First-principles data

* V10Co (C2/m), (100) surface, 10.4 Å film: PBEsol density of states within about 0.2 eV of the Fermi energy 1.310 states/eV per atom
* Hf3Ru2Pd (P4/mmm): r2SCAN density of states within about 0.2 eV of the Fermi energy 0.565 states/eV per atom